DFT results

compound & case & theory & remark & result \\
\hline
V_O near the a-SiO$_{2}$/a-InGaZnO$_{4}$ interface, model 2 & 1.8 Å into the amorphous SiO2 from interface 1, total charge 0, reaction: Si-Si + a free H atom → Si• + H-Si, or a bridge of H & r²SCAN+rVV10 & one path at one site in one model; may include a change elsewhere in the stack; not checked against measurements & forward activation energy 0.06 eV; energy of the transition state relative to the final state 2.62 eV; reaction energy -2.55 eV \\
threefold-coordinated Ge with two Si and one Ge neighbours and an unpaired dangling bond, near SiO$_{2}$ on relaxed Si$_{0.5}$Ge$_{0.5}$(001) & 0.9 Å into the Si0.5Ge0.5 from interface 1, total charge 0, reaction: Ge• + H2O → Ge-OH + H & r2SCAN & one path at one site in one model; the released atom ends up bonded, not free; not checked against measurements & forward activation energy 0.94 eV \\
gallium dangling bond back-bonded to three nitrogen atoms near the interface of SiO$_{2}$ on polar GaN faces & 0.7 Å into the GaN from interface 1, the Ga face, (0001), of GaN against SiO2, total charge 0, reaction: Ga• + H2O → Ga-OH + H & r2SCAN & one path at one site in one model; the released atom ends up bonded, not free; may include a change elsewhere in the stack; not checked against measurements & forward activation energy 1.56 eV \\
Si DB with N_2O backbonding near the Si$_{4}$O$_{5}$N$_{2}$/Si(001) interface & 4.1 Å into the amorphous Si4O5N2 from interface 1, total charge 0, reaction: Si-H + H2O → Si-OH + H2 & HSE06 & one path at one site in one model; an end point may not be fully relaxed; not checked against measurements & forward activation energy 0.07 eV; energy of the transition state relative to the final state 1.96 eV; reaction energy -1.88 eV \\
a regular Hf-O bond near the interface of amorphous HfO2 on amorphous In3GaZn2O8 & 1.7 Å into the amorphous HfO2 from interface 1, total charge 0, reaction: among the atoms of Hf-O + H2, a step that breaks Zn-O and H-H and forms In-H, Zn-O and O-H & r²SCAN+rVV10 & one path at one site in one model; a more direct path may be much lower; not checked against measurements & forward activation energy 0.37 eV; energy of the transition state relative to the final state 0.46 eV \\
a Si dangling bond (backed by two Si and one O) near the interface of HfO2 on Si(001) & 0.4 Å into the Si from interface 1, the upper (001) face of Si against HfO2, total charge 0, reaction: Si• + HF → Si-F + H & RPBE & one path at one site in one model; the released atom ends up bonded, not free; an end point may not be fully relaxed; more than one step, with one saddle converged; the reactants have a lower arrangement; not checked against measurements & forward activation energy 0.23 eV \\
O-vacancy defect near the interface of an amorphous HfO$_{2}$ film on amorphous InGaZnO$_{4}$ & 6.7 Å into the amorphous InGaZnO4 from interface 2, total charge 0, reaction: the O vacancy + H2 → 2 H on its cations & r²SCAN+rVV10 & one path at one site in one model; may include a change elsewhere in the stack; the reactants have a lower arrangement; not checked against measurements & forward activation energy 0.76 eV \\
host Ga-O bond close to the interface of an amorphous Al$_{2}$O$_{3}$ film on amorphous InGa$_{3}$Zn$_{2}$O$_{8}$ & 0.9 Å into the amorphous InGa3Zn2O8 from interface 2, total charge 0, reaction: Ga-O + H2 → Ga-H + H-O & RPBE & one path at one site in one model; not checked against measurements & forward activation energy 0.90 eV; energy of the transition state relative to the final state 0.29 eV; reaction energy 0.61 eV \\
regular N atom near the interface of nitrided SiO2 on the polar faces of 4H-SiC & 1.1 Å into the amorphous SiO2 from interface 1, the Si face, (0001), of 4H-SiC against nitrided SiO2, total charge +1, reaction: H in a bond of the channel → H on the interface's N & r2SCAN & one path at one site in one model; not checked against measurements & forward activation energy 0.46 eV \\
host Hf-O bond close to the interface of an amorphous HfO$_{2}$ film on amorphous InGaZn$_{4}$O$_{7}$ & 1.7 Å into the amorphous HfO2 from interface 2, total charge 0, reaction: Hf-O + H2 → Hf-H + H-O & r2SCAN & one path at one site in one model; not checked against measurements & forward activation energy 0.30 eV; energy of the transition state relative to the final state 0.57 eV; reaction energy -0.27 eV \\
N dangling bond (backed by two Si) near the interface of Si$_{2}$N$_{2}$O on Si(001) & 0.9 Å into the amorphous Si2N2O from interface 1, total charge -1, reaction: N-H + H in a bond of the channel → bare N + H2 & HSE06 & one path at one site in one model; the bonds that change differ from those named; not checked against measurements & forward activation energy 1.56 eV; energy of the transition state relative to the final state 0.83 eV; reaction energy 0.72 eV \\
(110) silicon with a SiO$_{2}$ overlayer & Si dangling bond (backed by three Si, a centre of the Pb family) near the interface, 0.9 Å into the Si from interface 1, total charge 0, reaction: Si• + H2 → Si-H + H & r²SCAN+rVV10 & one path at one site in one model; the released atom ends up bonded, not free; the same calculation in HSE06 missed its lab check & forward activation energy 0.97 eV; energy of the transition state relative to the final state 0.86 eV; reaction energy 0.10 eV \\